compound  method  remark  result
reaction AlH2(Cp)* → AlH2* + (Cp)* on Al-terminated Ni2Al3(10-11)  harmonic transition-state theory on optB88-vdW//rev-vdW-DF2  the same calculation in rev-vdW-DF2 missed its lab check on barriers; an adsorbate's ring lies on the surface, and has nearly left its metal; an earlier saddle may be higher; no saddle was found on the path  log10(kf/s⁻¹) at 200 °C 12.0; log10(kf/s⁻¹) at 300 °C 12.6; log10(kf/s⁻¹) at 400 °C 13.0
loss of one H atom from adsorbed SiHCH3 to the Si/Ti-terminated Ti5Si3(0001) surface, leaving SiCH3* and H*  harmonic transition-state theory on RPBE//rev-vdW-DF2  the program warned about an electronic state; the barrier may be too low, as DFT didn't follow the whole path  log10(kf/s⁻¹) at 200 °C 12.4; log10(kf/s⁻¹) at 300 °C 12.7; log10(kf/s⁻¹) at 400 °C 13.0; log10(k_rev/s⁻¹) at 300 °C, per site at unit coverages 5.9